1. NaY₂C in P3̄m1: DFT (r2SCAN) calculated bandgap 0.00 eV
2. LiMgVF7 in Imma: r2SCAN+U (remark: the magnetic order is undecided) site magnetic moment (max.) 0.78 Bohr magnetons, magnetization 0.09 T, min(E_non-FM) − EFM 0.0 meV per magnetic atom
3. CsAuI₂ in I4₁/amd: DFT (r2SCAN) formation energy per atom -0.85 eV atom⁻¹
4. Mn₂Fe₄As₃ in Amm2: DFT (PBE) site magnetic moment (max.) 3.02 Bohr magnetons, magnetization 1.16 T, absolute DOS spin polarization at EF 68 %, min(E_non-FM) − EFM 46 meV per magnetic atom
5. NaRuTeO₆ in R3: DFT (r2SCAN) formation energy per atom -1.12 eV atom⁻¹
6. TiCl₃ (titanium trichloride) in C2/m: r2SCAN+rVV10 calculated min. direct gap 0.73 eV
7. P2O5 in P321: r2SCAN+rVV10 modulus of rigidity 40 GPa, E 91 GPa [expt.: P2O5 (amorphous): shear modulus = 12.1 GPa, Young's modulus = 31.4 GPa]
8. RbMn₂P₂H in Cmcm: DFT (r2SCAN) min(E_non-FM) − EFM -524 meV per magnetic atom
9. CsLi₂Cl₃ in I4/mmm: DFT (PBE) magnetic moment per atom 0.00 μ_B/atom
10. Pb5O2F6 in P1: DFT (PBE) formation energy per atom -1.94 eV atom⁻¹
11. Li₂Ca in P6₂22: DFT (r2SCAN) magnetic moment per atom 0.00 μ_B/atom
12. famatinite-type Cu₃AsSe₄: hybrid DFT (HSE06) calculated min. direct gap 0.42 eV, density ρ 5.57 g cm⁻³, signed distance to the hull of all other phases (positive above) -39 meV atom⁻¹ [expt.: band gap = 0.88 eV (298 K), density = 5.61 g/cm³]
13. CsPbBr3 in C2/m: HSEsol calculated min. direct gap 3.71 eV, density ρ 4.75 g cm⁻³, signed distance to the hull of all other phases (positive above) 22 meV atom⁻¹ [expt.: CsPbBr3 (orthorhombic, Pnma): density = 4.87 g/cm³ (300 K)]
14. Li₇SnGe in Cmmm: DFT (PBE) formation energy per atom -0.35 eV atom⁻¹
15. CsRbAgF₆ in I4̄m2: r2SCANh formation energy per atom -1.99 eV atom⁻¹
16. RuTa2N2 in I4/mmm: DFT (r2SCAN) density ρ 14.24 g cm⁻³, cohesive energy 7.29 eV atom⁻¹, electronic density of states at the Fermi level N(EF) 0.283 per eV per atom
17. Zr₈Mo₄O₁₅(O₂)(PO₄)₈ in P1: r2SCAN+U density ρ 3.31 g cm⁻³, signed distance to the hull of all other phases (positive above) 18 meV atom⁻¹
18. U2Cr in P6/mmm, no spin: DFT (r2SCAN) formation energy per atom 0.15 eV atom⁻¹
19. Li3FeN2 in Ibam: DFT (PBEsol) density ρ 3.30 g cm⁻³
20. Cs2KScF6 in Fm-3m: DD-r2SCANH with spin-orbit coupling DD-r2SCANH minimum direct gap minus fundamental gap 0.01 eV
21. In2ZrBr6 in P-3: r2SCAN+rVV10 V/N 31.9 Å³/atom
22. SnO in Pbcm: DFT (PBE) formation energy per atom -1.22 eV atom⁻¹ [expt.: SnO (romarchite, P4/nmm): formation enthalpy = -280.71 kJ/mol]
23. Li2InAlS4 in I-4: r2SCAN+rVV10 calculated min. direct gap 3.46 eV
24. Li₂ZrTeO₆ in R3: r2SCAN+rVV10 magnetic moment per atom 0.00 μ_B/atom